Simulation summary

We ran r2SCAN meta-GGA on Y2PdSn (Amm2) and found that its formation enthalpy is -0.88 eV per atom.

When inverse Heusler Mn2FeGa (F-43m) is calculated with PET-OMat-S (machine-learned potential), the formation enthalpy is -0.08 eV per atom.

When Zr2MoAu (P4/mmm) is calculated with MS-PBEl, the formation enthalpy is -0.41 eV per atom.

We ran MS0 on Hg4SSe2Te (Amm2) (remark: doubtful: it includes the strain energy of another functional's geometry) and found that its formation enthalpy is -0.19 eV per atom.

When Cs3H2F (P-3m1) is calculated with r²SCAN+D3(BJ)+SOC, the formation enthalpy is -1.16 eV per atom.

When Cd2HgZn2S5 (R3m) is calculated with PET-OMAD-S+D3(BJ) (machine-learned potential), the formation enthalpy is -0.63 eV per atom.

When Lu3NbO7 (Cmcm) is calculated with r2SCAN meta-GGA, the formation enthalpy is -3.56 eV per atom.

We ran r²SCAN+SOC on IrCuAl2 (Cmme) and found that its formation enthalpy is -0.71 eV per atom.

We ran HSE06 hybrid DFT on ScLa2Al2 (Cmmm) (remark: doubtful: it includes the strain energy of another functional's geometry) and found that its formation enthalpy is -0.29 eV per atom.

We ran r2SCAN meta-GGA on RbNaZn2Sb2 (P-3m1) and found that its formation enthalpy is -0.46 eV per atom.

We ran DFT (PBEsol) on Ca4PoTe3 (Pm-3m) and found that its formation enthalpy is -1.59 eV per atom.

When Ta4Si3GeS4 (I-42m) is calculated with rVV10, the formation enthalpy is -0.54 eV per atom.